{"formula": "HfC", "sg": "Fm-3m", "case": "Co migration by the vacancy mechanism, on Hf's site, paired with a vacancy of Hf, rich limits set by the pure elements or spontaneous vacancies, ignoring other compounds", "xc": "optB86b-vdW on r²SCAN geometries", "remark": "the same calculation in r2SCAN missed its lab check; a lower path may be missing; diffusion in real samples may be far faster", "activation energy of diffusion with equilibrium vacancies (Hf-rich) [eV]": 10.89, "activation energy of diffusion with equilibrium vacancies (C-rich) [eV]": 9.47}
{"formula": "V2N", "sg": "P-31m, trigonal", "case": "Zr diffusing by the vacancy mechanism, substitutional on the V site, paired with a V vacancy, chemical potentials limited by the elemental phases or spontaneous vacancy formation, competing compounds neglected", "xc": "PBEsol on r²SCAN geometries", "remark": "the same calculation in r2SCAN missed its lab check; diffusion in real samples may be far faster", "activation energy of diffusion with equilibrium vacancies (V-rich) [eV]": 5.39, "activation energy of diffusion with equilibrium vacancies (N-rich) [eV]": 3.71}
{"formula": "NbN", "sg": "P-6m2, hexagonal", "case": "Fe diffusing by the vacancy mechanism, N sublattice, paired with V_N, rich limits at the elemental references or the onset of spontaneous vacancy formation, other compounds not considered", "xc": "optB86b-vdW on r²SCAN geometries", "remark": "the same calculation in r2SCAN missed its lab check; diffusion in real samples may be far faster", "activation energy of diffusion with equilibrium vacancies (Nb-rich) [eV]": 3.23, "activation energy of diffusion with equilibrium vacancies (N-rich) [eV]": 5.90}
{"formula": "CuAl2", "sg": "I4/mcm, tetragonal", "case": "Cd diffusing by the vacancy mechanism, Al sublattice, paired with V_Al, rich limits at the elemental references or the onset of spontaneous vacancy formation, other compounds not considered", "xc": "DFT-r2SCAN", "remark": "this method missed its lab check; an upper bound; diffusion in real samples may be far faster", "activation energy of diffusion with equilibrium vacancies (Cu-rich) [eV]": 1.58, "activation energy of diffusion with equilibrium vacancies (Al-rich) [eV]": 1.82}